Calculated properties

According to r2SCAN+rVV10, AuSeO3 (P-1, no. 2) has a V_zz at the Se nucleus of -36.0 ×10²¹ V/m² and a selenium electric field gradient (EFG) asymmetry parameter of 0.05.
According to r2SCAN+U, TlMgPuBr6 (thallium magnesium plutonium bromide) (P-31c, no. 163) has a ΔH_f of -1.66 eV per atom.
According to DFT (r2SCAN), Mg3Zn4Ga4 (Immm) has a density of states at the Fermi level of 0.25 per eV per atom.
At the DFT (r2SCAN) level, the Ta-Nb-V compound TaNb14V (P4/mmm, no. 123) shows an average Bader volume of Ta of 19.2 Å^3, an average Bader volume of Nb of 18.0 Å^3 and an average Bader volume of V of 14.4 Å^3.
According to DFT (r2SCAN), Sc5HfN4 (scandium hafnium nitride) (C2/m, no. 12) has a per-atom electron population of the occupied Sc(3d) states of 1.7, a Sc 3d-band center vs. E_F (occupied states) of -2.59 eV, a per-atom electron population of the occupied Hf(5d) states of 2.3, a Hf 5d-band center vs. E_F (occupied states) of -4.13 eV, a per-atom electron population of the occupied N(2p) states of 4.2 and a N 2p-band center vs. E_F (occupied states) of -4.59 eV.
According to DFT (r2SCAN), ZrGaSbO6 (P4_2nm, no. 102) has a first-neighbor distance r(Sb–O) of 1.99 Å, a first-neighbor distance r(Ga–O) of 2.00 Å and a first-neighbor distance r(Zr–O) of 2.08 Å.
According to r2SCAN+rVV10, C16H26N2S2 (P-1) has a ΔH_f of -0.08 eV per atom.
According to DFT (r2SCAN), the Y-Cu-Ag compound Y8CuAg2 (Cm, no. 8) has a density of states at the Fermi level of 0.80 per eV per atom.
According to DFT (r2SCAN), Na4NdPu3S8 (sodium neodymium plutonium sulfide) (R-3m, no. 166) has a total moment (4f moments not included) of 15.00 μB per formula unit and a magnetisation excluding the 4f contribution of 0.46 T.
At the r2SCAN shifted to the HSE06 gap level, Cs2RbCoH6 (Fm-3m) shows a direct absorption edge (α = 10 μm⁻¹) of 5.96 eV, a linear absorption coefficient (direct transitions, 589 nm) of 0.00 per μm and a theoretical maximum power conversion efficiency of a 0.5 μm thick solar cell from direct absorption of 0.0 %.
According to DFT (r2SCAN), La2Pd3Al9 (Cmcm) has a bare intraband plasma frequency ħω_p of 2.19 eV, a smallest eigenvalue of the unscreened plasma frequency tensor of 1.80 eV, a lowest bulk plasmon energy of 14.62 eV, an opaque-surface solar absorptance α_sol of 43 %, a fraction of daylight transmitted by a 10-nm-thick film of 16 % and a spectral width of the indefinite-permittivity range of 0.00 eV.
According to DFT (r2SCAN), YRh2Al10 (Cmcm) has a shear elastic modulus of 75.7 GPa, a Young's modulus (Y) of 188 GPa, a transverse contraction ratio of 0.24, a density of 4.50 g/cm3, a bulk modulus of 121 GPa and an A_U of 0.03.
At the hybrid DFT (HSE06) level, CsRb2Bi2Cl9 (cesium rubidium bismuth chloride) (P-3m1, no. 164) shows a calculated direct gap E_g^dir of 3.81 eV, a calculated band gap with SOC of 2.67 eV and a calculated minimum direct band gap with spin-orbit coupling of 2.83 eV.
At the r2SCAN+U level, Ac6NpO12 (R-3) shows a mean Bader effective charge Q_B of Ac of 2.26 e, a mean Bader effective charge Q_B of Np of 2.79 e and a mean Bader effective charge Q_B of O of -1.36 e.
At the DFT (r2SCAN) level, MnPd5Ga (P4/mmm) shows a C11 of 198 GPa, a C12 of 110 GPa, a C13 of 140 GPa, a C33 of 175 GPa, a C44 of 69.0 GPa and a C66 of 65.9 GPa.
According to r2SCAN+rVV10, Ga3AsTe3 (Cm) has an average Bader volume of Ga of 17.8 Å^3, an average Bader volume of As of 29.4 Å^3 and an average Bader volume of Te of 38.5 Å^3.